When AgScCr$_2$O$_8$·2H$_2$O (space group P$\bar{1}$) is calculated with DFT-r2SCAN, the highest polar longitudinal frequency is 3527 cm-1.
We ran DFT-r2SCAN on CaZnOS (space group Cmc2$_1$) (at 600 K) and found that its median free path (heat carriers) is 17 nm, its median speed (heat carriers) is 2.8 km/s and its median lifetime (heat carriers) is 6.0 ps.
When NiBaAtO₆ (space group No. 5) is calculated with r2SCAN+U, the vibrational free energy (50 K) is 62 meV/atom, the vibrational free energy (100 K) is 60 meV/atom, the vibrational free energy (200 K) is 49 meV/atom, the vibrational free energy (298 K) is 30 meV/atom, the vibrational free energy (600 K) is -65 meV/atom and the vibrational free energy (1000 K) is -247 meV/atom.
When SrMg$_2$As$_2$ (space group P$\bar{3}$m1) is calculated with r2SCAN+rVV10, the rms displacement along one axis at 298 K (Sr) is 0.092 Å, the rms displacement along one axis at 298 K (Mg) is 0.096 Å and the rms displacement along one axis at 298 K (As) is 0.084 Å.